Calculated properties

Crystal; Symmetry; Case; Method; Remark; Result
BCl3 on am-SiO2 with a surface OH concentration of 4.1×10¹⁴ cm⁻²; -; coverage 0.69 per nm², intact; r2SCAN+rVV10; "this method missed its lab check; one small patch, and a learned potential made the glass; the surface is metastable, as it has a lower form"; adsorption energy, defined as E(adsorbate/surface) − E(surface) − E(free adsorbate) -0.84 eV
gaseous FeI(CO)2; -; name: dicarbonyliodoiron; CCSD(T)//ωB97X-D3(BJ); "not checked against measurements; probably a little low, as the bonds to iodine come out too short"; "electron affinity (vertical) 1.62 eV; vertical photodetachment energy of the anion 2.66 eV"
hydroxylated wurtzite ZnO(0001) (5.6 bridging OH/nm²) with 1.8 OH/nm² exchanged for Cl; -; removal of one surface atom as ZnCl2(g), 1.08 nm² cell; r2SCAN+rVV10; "not checked against measurements; a rebuilt layer, which a real surface needn't reach; an upper bound; the polar slab has an unscreened field"; energy of removal at the most favourable site found, using surface ligands where any are needed 4.96 eV
Cu; Fm-3m, No. 225; in compression along [111], other stresses relaxed; r2SCAN; -; elastic strain energy per atom under a compressive strain of 12% 129.1 meV per atom
otherwise H-covered Si(001) with a (2×1) reconstruction; -; "reaction SiCl3* + H* → SiCl2* + HCl(g) (elimination from an adsorbed fragment; the group's Cl leaves with the other site's H) at neighbouring atoms of two dimers in one row (Si-SiCl3 and Si-H), 2.36 nm² cell"; transition-state theory on r2SCAN+rVV10; "not checked against measurements; a lower path may exist; the products lie above the transition state"; "log10 k (k in s⁻¹) at 400 °C -9.7; log10 k (k in s⁻¹) at 600 °C -4.1; log10 k (k in s⁻¹) at 800 °C -0.7; log10 k (k in s⁻¹) at 1000 °C 1.7"
H adatom on bcc Mo(111), one per surface cell; -; 155 Å² surface cell; PBEsol + Boltzmann transport; the same calculation in r2SCAN missed its lab check; "diffuse scattering fraction 1 - p (0 for specular scattering) 0.945; thickness-normalized surface resistivity contribution, Δρ·t per surface, thick film 10.64 μΩ cm nm; diffuse scattering cross section per defect -1.6 Å²; increase in ρt over the clean surface, normalized to 1 defect per nm² -0.18 μΩ cm nm"
Si4O5N2/Si(001); -; "O atom (bonded to 2 Si at 1.63 to 1.64 Å with an angle of 147°; 2.7 Å from the defect's centre; 2.7 Å into the amorphous Si4O5N2 from the interface) at a Si dangling bond (backed by three Si, a model of the Pb1 centre) with added OH (charge 0; 0.1 Å into the amorphous Si4O5N2 from the interface) in a stack"; r2SCAN ΔSCF on HSE06 geometries; "atoms' shifts narrowly missed their lab check; one small model of the interface"; O 1s core-level shift relative to the same atom in the defect-free structure 0.37 eV
adsorbate-free (111) surface of CoSi2 with Si/Co/Si as its top three atomic layers; -; "surface Co atom (bonded to 7 Si, and to Cl of the adsorbate; 0.5 Å below the adsorbate-free surface's top heavy atom) beside reacted SiMeCl3 (split into CH3Cl2Si (on Co and Si) and Cl (on Co and Si)), coverage 0.91 per nm²"; r2SCAN ΔSCF on r2SCAN+rVV10 geometries; "its lab check passed, but had no case like this; other products may be lower"; "XPS chemical shift of Co 2p3/2 from the substrate component -0.25 eV; ΔBE_initial(Co 2p3/2) vs. substrate peak -0.07 eV; Co 2p3/2 core-level shift from the substrate line (final-state part only) -0.18 eV"
a-In-Ga-O (In:Ga = 1:1) containing an O_i defect; -; at a site where it rests at charge 0 as a peroxide ion, with O bonded to Ga at 1.89 Å, In at 2.21 Å, and O bonded to In at 2.15 Å, Ga at 2.27 Å, In at 2.37 Å, Fermi level at the conduction band minimum, against ½O2; HSE06; "a learned potential made the glass; not checked against measurements, and a related check on crystals missed; a single hole may be bound too weakly; one site in one model"; formation energy of the defect in the -1 charge state 0.61 eV
slab model of the tetragonal Hf0.5Zr0.5O2 (110) surface (P42/nmc, free-standing, 6 cation layers); -; indexed on a 3.6 × 3.6 × 5.2 Å cell, Hf and Zr in alternate planes, with 4 H2O taken up on each face per 26 Å² cell; one-shot HSE06 on r2SCAN+rVV10 orbitals and geometries; "not checked against measurements; some molecules are loosely bound and turn easily; sensitive to the arrangement of H"; ionisation potential shift relative to the clean slab (measured from the bulk valence band maximum, averaged over the two faces) -1.46 eV
CHCHCHCHCH* + O* -> CHCHCHCHC* + OH* on Ru (0001); -; -; rev-vdW-DF2; not checked against measurements; reaction energy with each species adsorbed separately 0.25 eV
O-loss channel forming V(NH2)3⁻ in DEA to gaseous VO(NH2)3; -; -; PBE0-D3(BJ)//ωB97X-D3(BJ); not checked against measurements; thermochemical threshold at 0 K 5.55 eV
amorphous HfO2 with a surface OH density of 6.7 nm⁻²; -; O atom (bonded to C, and to 2 Hf of the surface) of intact adsorbed acetone, coverage 0.84 per nm²; r2SCAN ΔSCF on r2SCAN+rVV10 geometries; "not checked against measurements; one small patch, and a learned potential made the glass; a bond of the surface opens"; "core-level O 1s binding-energy shift (relative to O bonded to C in gaseous acetone) -1.98 eV; initial-state part of the O 1s shift (relative to O bonded to C in gaseous acetone) 0.02 eV; final-state (screening) part of the O 1s shift (relative to O bonded to C in gaseous acetone) -2.00 eV"
monoclinic P21/c HfO2 doped with 12.5% Te on the cation sites; -; stress-free, one quasi-random Hf28Te4O64 cell; r2SCAN; not checked against measurements; average high-frequency dielectric constant ε∞ 4.79
amorphous In-Zn oxide (In:Zn = 1:5); -; "In atom (with a share of the trapped electrons; neighbours O at 2.10, 2.21 and 2.23 Å; nearest metal Zn at 2.60 Å; 4.26 Å from the defect) at interstitial H (charge -1; as a hydroxyl; nearest metals Zn at 2.3 Å, Zn at 2.3 Å, Zn at 2.6 Å, Zn at 2.7 Å and Zn at 2.9 Å)"; HSE06 ΔSCF on r2SCAN geometries; "not checked against measurements; a learned potential made the glass; it may ionize in a larger cell; metals trap two of the electrons, and in HSE06 such forms are almost never as stable as charge +1; without the cell's charged background, about 0.2 eV higher per unit of positive charge"; In 3d XPS binding energy shift vs. the mean over In atoms in the defect-free film -0.87 eV
antipolar orthorhombic (Pbca) ZrO2 with Ni on 9.38% of the cation sites and compensating vacancies on 4.69% of the O sites; -; stress-free, one quasi-random Zr29Ni3O61 cell; r2SCAN+rVV10; not checked against measurements; "shortest axis of the pseudocubic unit cell 5.052 Å; median of the three pseudocubic lattice parameters 5.119 Å; largest of the three pseudocubic cell lengths 5.189 Å"